DFT results

Calculations on dissociative ionization of gaseous SiFClBrI into SiFClI + Br⁺ + 2 e⁻ by electron impact with PBE0-D3(BJ)//ωB97X-D3(BJ) (remark: not checked against measurements) yield a thermodynamic threshold energy at 0 K of 15.58 eV.
With r²SCAN-D4//ωB97X-D3(BJ), we obtain for the electron-attachment-induced fragmentation of vapor-phase SO2Cl2 into SO2Cl⁻ and neutral Cl (remark: not checked against measurements) a thermodynamic threshold energy at 0 K of -1.44 eV.
With B2GP-PLYP-D3(BJ)//ωB97X-D3(BJ), we obtain for the gas-phase ion-pair formation e⁻ + SnMe3(NSi2H6) → SnMe3⁺ + NSi2H6⁻ + e⁻ (remark: not checked against measurements) a thermodynamic threshold energy at 0 K of 7.24 eV.
With PBE0-D3(BJ)//ωB97X-D3(BJ), we obtain for dissociative ionization of gaseous CrOBr2 into CrOBr + Br⁺ + 2 e⁻ by electron impact (remark: not checked against measurements) a thermodynamic threshold energy at 0 K of 14.74 eV.
With r²SCAN-D4//ωB97X-D3(BJ), we obtain for the gas-phase dissociative ionization e⁻ + AlMe3(CO) → AlMe2(CO)⁺ + CH3 + 2 e⁻ (remark: not checked against measurements) a thermodynamic threshold energy at 0 K of 9.12 eV.
With r²SCAN-D4//ωB97X-D3(BJ), we obtain for the gas-phase dissociative ionization e⁻ + AlCpCl → AlCp + Cl⁺ + 2 e⁻ (remark: not checked against measurements) a thermodynamic threshold energy at 0 K of 16.10 eV.
With CCSD(T)//ωB97X-D3(BJ), we obtain for dissociative electron ionisation of an isolated TiI4 molecule into TiI3⁺, atomic iodine and 2 outgoing electrons (remark: not checked against measurements; some of this molecule's thresholds have a large triples correction; includes a large, rough spin-orbit shift) a thermodynamic threshold energy at 0 K of 10.61 eV.
Calculations on the gas-phase ion-pair formation e⁻ + GeH2Cl2 → GeH2Cl⁺ + Cl⁻ + e⁻ with PBE0-D3(BJ)//ωB97X-D3(BJ) (remark: not checked against measurements) yield a thermodynamic threshold energy at 0 K of 8.53 eV.